First-principles data

N diffusion along the Σ7 (21-30)[0001] symmetric tilt grain boundary in hcp Ru / DFT-PBEsol (remark: the same calculation in r2SCAN missed its lab check) / E_m of interstitial N along [0001] 0.63 eV / E_m of interstitial N along [4-510] 1.94 eV
nitrogen grain boundary diffusion in fcc rhodium at the Σ9 (221)[1-10] symmetric tilt GB / DFT-PBEsol (remark: the same calculation in r2SCAN missed its lab check) / E_m of interstitial N along [1-10] 0.65 eV / E_m of interstitial N along [11-4] 1.74 eV